compound & space group & system & functional & remark & result \\
\hline
Ti₅Te₄ & I4/m, #87 & Nᵢ⁰ defect, 27-atom cell, Te-rich growth conditions & revTPSS & doubtful: it includes the strain energy of another functional's geometry & ΔEf -3.1 eV \\
(100) Ga₂Al₃PAs₄ surface & I4̄m2, #119 & 8.0 Å thick film & DFT-PBEsol & - & E_surf 0.8 J/m^2 \\